C2H6Cl5SeTa (space group #36) (+1.12% shear deformation between [001] and [100]) was studied in r2SCAN+D3(BJ), where its average nearest-neighbor distance ⟨dNN⟩ equals 1.636 Å, its minimum first-shell distance around H equals 1.085 Å and its maximum first-shell bond length around hydrogen equals 1.087 Å.